First-principles data

## Ga2Sn2Bi (space group I4/mmm), (101) surface, 11.2 Å film
PBEsol results
density of states within about 0.2 eV of the Fermi energy: 0.520 states/eV per atom

## CaPtGa (112̄0) surface (space group P6̄m2), 6.4 Å thick layer
PBEsol results
density of states within about 0.2 eV of the Fermi energy: 0.744 states/eV per atom

## La₂Au₄Ag₃, (001)-oriented film, around 7 Å in thickness, indices relative to the ordered structure's axes, outermost Au exchanged for Pt
PBEsol results
remark: doubtful
density of states within about 0.2 eV of the Fermi energy: 0.517 states/eV per atom

## Ti₃FeIr₂ (101) surface (space group P4/mmm), 11.2 Å thick layer
BLYP results
density of states within about 0.2 eV of the Fermi energy: 0.774 states/eV per atom

## Ti3Cu (space group P4/mmm), (110) surface, 8.1 Å film
SOGGA results
density of states within about 0.2 eV of the Fermi energy: 1.491 states/eV per atom

## Mo5Ag (space group P2/m), (100) surface, 8.0 Å film
HISS results
density of states within about 0.2 eV of the Fermi energy: 0.479 states/eV per atom

## Fe3Ir, (100) film, about 8 Å thick ({0001} on the underlying hexagonal axes), with Ru for the outermost Fe
TASK results
density of states within about 0.2 eV of the Fermi energy: 1.087 states/eV per atom
spin polarisation near the Fermi level: 8.70 %
maximum local spin moment: 2.789 μB

## ScTi₂Co₃ (space group P4/mmm)
r2SCAN results
density of states within about 0.2 eV of the Fermi energy: 0.393 states/eV per atom
spin polarisation near the Fermi level: 69.19 %
maximum local spin moment: 1.333 μB

## Ca₂Zn₃Al (010) surface (space group Cm), 6.7 Å thick layer
LDA results
density of states within about 0.2 eV of the Fermi energy: 0.686 states/eV per atom

## Ta₂NbW₂Mo₄ (space group C2/m)
SCAN+rVV10 results
density of states within about 0.2 eV of the Fermi energy: 0.421 states/eV per atom

## VSn2S6 (space group R-3)
r2SCAN+D3(BJ) results
density of states within about 0.2 eV of the Fermi energy: 0.361 states/eV per atom

## Ta₈Mo (110) surface (space group I4/mmm), 13.9 Å thick layer
r2SCAN results
density of states within about 0.2 eV of the Fermi energy: 1.179 states/eV per atom

## Pt₂Si₃ (101̄0) surface (space group P6₃/mmc), 6.8 Å thick layer
LDA results
density of states within about 0.2 eV of the Fermi energy: 0.582 states/eV per atom

## MoCo₂Al (110) surface (space group P4/mmm), 7.6 Å thick layer
PBEsol results
density of states within about 0.2 eV of the Fermi energy: 1.006 states/eV per atom

## Zr₂O (112̄0) surface (space group P3̄m1), 6.5 Å thick layer
r2SCAN results
density of states within about 0.2 eV of the Fermi energy: 0.708 states/eV per atom

## Ti₄Nb₄Ir (space group I4/mmm)
vdW-DF2 results
density of states within about 0.2 eV of the Fermi energy: 1.506 states/eV per atom

## Cu₃Al (101̄0) surface (space group P6₃/mmc), 8.9 Å thick layer
vdW-DF-C09 results
density of states within about 0.2 eV of the Fermi energy: 0.299 states/eV per atom

## W₄B₃, (010)-oriented film, thickness ~8 Å, Mo replacing the outermost W atoms
PBEsol results
density of states within about 0.2 eV of the Fermi energy: 0.607 states/eV per atom

## WFePt₂ (100) surface (space group I4/mmm), 3.8 Å thick layer
r2SCAN results
density of states within about 0.2 eV of the Fermi energy: 0.589 states/eV per atom
spin polarisation near the Fermi level: -7.00 %
maximum local spin moment: 3.077 μB

## Ta₃W₂Mo₂ (space group P1̄)
r2SCAN+rVV10 results
density of states within about 0.2 eV of the Fermi energy: 0.578 states/eV per atom

## Au₃CuIn (110) surface (space group P2₁/c), 8.7 Å thick layer
PBEsol results
density of states within about 0.2 eV of the Fermi energy: 0.322 states/eV per atom

## MnPt₃ (0001) surface (space group P6₃/mmc), 6.7 Å thick layer
PBEsol results
density of states within about 0.2 eV of the Fermi energy: 1.133 states/eV per atom
maximum local spin moment: 3.908 μB

## CaIr₂In₇ (space group I4/mmm)
r2SCAN+SOC results
density of states within about 0.2 eV of the Fermi energy: 0.517 states/eV per atom

## Fe₃Ge₂ (101̄1) surface (space group R3̄m), 16.7 Å thick layer
PBEsol results
density of states within about 0.2 eV of the Fermi energy: 0.675 states/eV per atom
spin polarisation near the Fermi level: -26.99 %
maximum local spin moment: 2.148 μB

## Pb6S5 (space group C2/m), (110) surface, 17.6 Å film
r2SCAN results
density of states within about 0.2 eV of the Fermi energy: 0.257 states/eV per atom

## SrFeB (space group P4/nmm), (100) surface, 5.5 Å film
PBEsol results
density of states within about 0.2 eV of the Fermi energy: 0.931 states/eV per atom
spin polarisation near the Fermi level: -33.88 %
maximum local spin moment: 0.935 μB

## LaRhPdP₂ (100) surface (space group P4/nmm), 6.3 Å thick layer
PBEsol results
density of states within about 0.2 eV of the Fermi energy: 0.630 states/eV per atom

## Y3Ag2Al (space group P-3m1), (10-10) surface, 13.1 Å film
HSE06 results
density of states within about 0.2 eV of the Fermi energy: 0.654 states/eV per atom

## TaRh2 (space group Cmmm), (010) surface, 11.9 Å film
optB88-vdW results
density of states within about 0.2 eV of the Fermi energy: 0.619 states/eV per atom

## Y₃PtZn₃Si₂ (101̄0) surface (space group P6̄2m), 5.9 Å thick layer
r2SCAN+D3(BJ)-ATM results
remark: doubtful
density of states within about 0.2 eV of the Fermi energy: 0.442 states/eV per atom

## ZnAl (100) surface (space group P4/nmm), 7.0 Å thick layer
HSE06 results
remark: doubtful
density of states within about 0.2 eV of the Fermi energy: 0.360 states/eV per atom

## NbPt₂ (110) surface (space group I4/mmm), 9.6 Å thick layer
PBEsol results
density of states within about 0.2 eV of the Fermi energy: 0.613 states/eV per atom